Calculations on interstitial sulfur just below the silicon-terminated (021) surface of ZrSi<sub>2</sub> (with c < a < b, 1.6 sulfur atoms per square nanometre, lowest-energy site up to 2.58 Å beneath the surface) with RPBE on rescaled rev-vdW-DF2 geometries (remark: the same calculation in rev-vdW-DF2 missed its lab check on pure metals; metastable, as a structure with a displaced host atom lies over 1 eV lower) yield a reaction energy for H<sub>2</sub>S(g) → S(absorbed) + H<sub>2</sub>(g) (negative if exothermic) of 2.84 eV and an energy referenced to sulfur adsorbed on the surface of 4.49 eV.
Calculations on subsurface interstitial B in the ferromagnetic Ni(100) slab (B: 1.8 at./nm², strongest-binding site 2.15–4.3 Å deep) with r2SCAN+rVV10 on rescaled rev-vdW-DF2 geometries (remark: the same calculation in rev-vdW-DF2 missed its lab check on pure metals) yield an incorporation energy of B with μ_B = E(BH<sub>3</sub>) − 3/2 E(H<sub>2</sub>) (gas-phase molecules, negative when exothermic) of -0.60 eV and an energy referenced to boron adsorbed on the surface of 1.14 eV.